| formula | symmetry | case | functional | remark | result |
|---|---|---|---|---|---|
| ScIn2S4 | Imma, #74 | Ga-on-In substitution (Ga_In) (4-fold site), 1 in every 8 substituted | DFT-PBEsol | - | energy of substitution -0.09 eV |
| Bi3Te2Se2 | C2/m | (001) surface, 14.8 Å film | rVV10 | - | density of states within about 0.2 eV of the Fermi energy 0.382 states/eV per atom |
| Zr10Si7 | P-31m | neutral Zr vacancy (site 1 of 3), 34-atom cell, Si-rich | DFT-HSE06 | doubtful: it includes the strain energy of another functional's geometry | E_f 1.93 eV |
| Sr4Pb4S4TeSe3 | R3m, #160 | - | WC | - | calculated band gap E_g 1.60 eV |